Calculated properties

When Tl_In (next to 4 P) in AgIn3P2Se2 in P-4m2, #115 (substituted fraction x = 1/12) is calculated with r2SCAN+rVV10, the theoretical largest energy gap near the Fermi level is 0.325 eV and the theoretical electronic gap between occupied and empty levels is 0.325 eV. We ran r2SCAN+rVV10 on LaCrF6 in Fm-3m, #225 and found that its E_f is -3.72 eV per atom. When BaBiSbO4 in C2/m, #12 is calculated with MS0 (remark: doubtful), the average electron effective mass is 0.48 m₀. When Pb3SnSe4 in I4/mmm, #139 is calculated with PET-OMat-S (machine-learned potential), the volume is 29.5 Å³ per atom. We ran PET-MAD-S 1.6 (machine-learned potential) on a (11-20)-oriented surface of InAuCuBi in P3m1, #156 (thickness t = 8.7 Å) and found that its surface formation energy is 0.69 J/m^2. When a (111)-oriented slab of ordered Mg2Si0.25Sn0.75 (about 12 Å thick, with cadmium in place of the outermost magnesium) is calculated with HSE06 hybrid DFT, the IP is 3.93 eV. We ran HSE12s on a (110)-oriented surface of La2RhSn4 in Amm2, #38 (thickness t = 8.1 Å) and found that its workfunction is 3.57 eV. We ran DFT (PBEsol) on Ag2In in Cmcm and found that its E_f is -0.07 eV per atom. When a neutral Te-on-Se antisite (site 2 of 4) in a sheet of Hf2PtSe4Te2 (27-atom cell) is calculated with WC, the IP is 4.82 eV. We ran PBEsol+D3(BJ) on SiSbTe3 in R-3, #148 and found that its directional harmonic mean hole mass ⟨1/mh*⟩⁻¹ is 0.263 m₀. When a (0001)-oriented surface of Ir3Al4 in R-3m, #166 (thickness t = 20.2 Å) is calculated with r2SCAN+rVV10+SOC, the surface formation energy is 1.94 J/m^2. When the (001) surface of bct Sn in I4/mmm (16.9 Å film) is calculated with DFT (PBEsol), the nearest-neighbor distance averaged over all atoms is 3.161 Å, the slab thickness between the outermost nuclei is 14.85 Å and the shortest interatomic distance d_min is 3.097 Å. When Ru_Y[0] in YRuPO in P4/nmm, #129 (32-atom supercell, referenced to the pure elements) is calculated with DFT (PBEsol), the ΔEf is 9.04 eV. We ran GW (G₀W₀@r2SCAN) on MgZn2SSe2 in Cm, #8 and found that its theoretical largest energy gap near the Fermi level is 3.239 eV and its theoretical electronic gap between occupied and empty levels is 3.239 eV. When Te_Se (site 2 of 2) in Cd3SSe2 in P31m, #157 (substituted fraction x = 1/12) is calculated with HSE06 hybrid DFT (remark: doubtful: it includes the strain energy of another functional's geometry), the substitution energy E_sub is 0.42 eV. When Pb substituting for Ga in ScPd2Ga in Fm-3m (12.5% Pb) is calculated with r2SCAN meta-GGA, the D(E) averaged from about 0.4 eV below to about 0.4 eV above EF is 0.470 states/eV per atom.